Simulation summary

RPBE run on diffusion of the interstitial H along the Σ13 (510)[001] symmetric tilt grain boundary in rock-salt TiN (remark: not checked against measurements) finished: defect segregation energy, E_seg, from the TiN bulk to the boundary (negative for attraction) = -2.76 eV